First-principles data

B6PN3Sb2 (space group P3m1) by GAM -> volume 10.3 Å³/atom
Zr6FeMg5 (space group Immm) by PBEsol -> density 4.888 g/cm³, mean distance to the nearest neighbour 2.800 Å, lattice constant a 4.866 Å, lattice constant b 7.085 Å, lattice constant c 14.28 Å, mean distance from the Mg site to its 14 nearest neighbours 3.223 Å
PtC2O4 (space group P21/c) by GW (G₀W₀@HSE06) -> calculated smallest direct gap 4.242 eV, median energy of the optical transitions 10.88 eV
TaCo4 (space group I4/m) by PBEsol (remark: doubtful: it relaxed to a cell whose proportions differ from the given one's by over 8%) -> net moment 0.66 μB/atom
C18H14N2S4 (space group P21/c), (100) biaxial strain, ε∥ = +1%, ε⊥ = 0 by r²SCAN+D4 (remark: doubtful) -> mean electron mass 3.55 m_e
YMn2Co2 (space group I4/mmm) by PBEsol (remark: not the ground state) -> energy of formation 0.02 eV/atom
Cs2BaCd2Te4 (space group C2/m) by rSCAN (remark: doubtful: it includes the strain energy of another functional's geometry) -> energy of formation -1.18 eV/atom
CoPd3Pt3 (space group R3m), AFM, alternating (0001) planes by r²SCAN -> density of states within about 0.4 eV of the Fermi level 1.226 states/eV per atom, largest spin moment on one atom 2.191 μB